Calculated properties

Crystal & Symmetry & lab value & Functional & Result \\
\hline
tetragonal U$_{4}$HfN$_{5}$ & I4/mmm, no. 139 & - & r²SCAN & ρ 14.25 g/cm3; cohesive energy 6.78 eV/atom; density of states at the Fermi level 0.832 per eV per atom \\
VNiTl2Cl6 & Fm-3m & - & r2SCAN+rVV10 & ρ 5.29 g/cm3; decomposition energy (negative if stable) 51 meV per atom; cohesive energy 3.57 eV/atom \\
triclinic Na$_{4}$VO$_{4}$ & P$\bar{1}$, no. 2 & - & r²SCAN & ρ 2.82 g/cm3; decomposition energy (negative if stable) 11 meV per atom; cohesive energy 4.33 eV/atom \\
rhombohedral MgZn$_{2}$P$_{2}$ & R3m, no. 160 & - & r²SCAN & ρ 3.74 g/cm3; decomposition energy (negative if stable) 28 meV per atom; cohesive energy 2.74 eV/atom \\
RbScCr2O8 & P-3m1 & - & r²SCAN & ρ 2.93 g/cm3; decomposition energy (negative if stable) -69 meV per atom; cohesive energy 5.25 eV/atom \\
tetragonal zinc aluminum sulfide (ZnAl$_{2}$S$_{4}$) & I$\bar{4}$2m, no. 121 & ZnAl2S4 (wurtzite, P63mc): density 2.727 g/cm³ (prepared at 1100 C, X-ray diffraction) & r²SCAN & ρ 2.84 g/cm3; decomposition energy (negative if stable) 15 meV per atom; cohesive energy 4.11 eV/atom \\
tetragonal sodium lutetium tetrafluoride (NaLuF$_{4}$) & I4$_{1}$/a, no. 88 & - & PBE & ρ 5.69 g/cm3; cohesive energy 5.26 eV/atom \\
orthorhombic Sr$_{2}$CuF$_{6}$ & Cmce, no. 64 & Sr2CuF6 (P-4b2): density 4.29 g/cm³ (powder, direct density measurement) & r2SCAN+rVV10 & ρ 4.43 g/cm3; decomposition energy (negative if stable) 3 meV per atom; cohesive energy 4.96 eV/atom \\